Computed values

With r2SCAN, we obtain for the (110) face of Ba2HfO6Sn (space group Fm-3m, No. 225) (terminated by half a layer of O over Ba2HfSnO2) a surface energy per unit area of 1.51 J m-2.
With r2SCAN+rVV10 with HSE06 band edges, we obtain for lithium replacing cadmium in ordered CdSe0.2S0.8 (space group R3m, No. 160) (lattice site 3a (0 0 0.4), growth environment most favourable for its incorporation) a defect formation energy with EF halfway between the VBM and CBM of 0.31 eV.
With r2SCAN+rVV10 with HSE06 band edges, we obtain for aluminum replacing zinc in CsTe3TmZn (space group Cmcm, No. 63) (optimal growth conditions for forming the defect) a defect formation energy with EF halfway between the VBM and CBM of 0.19 eV.
Calculations on the (100) face of NbSe4Tl3 (space group I-43m, No. 217) (terminated by 2 Se over Tl3Nb, from the bulk band edges) with r2SCAN+rVV10 yield a VBM depth below vacuum of 6.27 eV.
With r2SCAN, we obtain for germanium replacing yttrium in cubic O3Y2 an E(-1/+1) - E_VBM of 2.92 eV.
With HSE06, we obtain for the (0001) face of NiO6SnTe (space group P-31c, No. 163) (terminated by Sn over 3 O, from the bulk band edges) a conduction band minimum below the vacuum level of 4.65 eV.
Calculations on the (31-1) face of O6RuSr2Zn (space group C2/m, No. 12) (terminated by O over O) with r2SCAN yield a work function φ of 5.42 eV.
With r2SCAN+rVV10 with HSE06 band edges, we obtain for nitrogen replacing sulfur in 3R-S2W (lattice site 3a (0 0 0.25), growth environment most favourable for its incorporation) a defect formation energy with EF halfway between the VBM and CBM of 0.77 eV.